Calculated properties

Calculations on Fe3CoGa [No. 166] with Meep, on r2SCAN yield a wire-grid polarizer extinction ratio at 248 nm of 22.2 dB and a TM transmittance of the wire-grid polarizer at 248 nm of 44 %.
With Meep, on r2SCAN, we obtain for NaPrPb [No. 194] a wire-grid polarizer extinction ratio at 248 nm of 21.7 dB and a TM transmittance of the wire-grid polarizer at 248 nm of 46 %.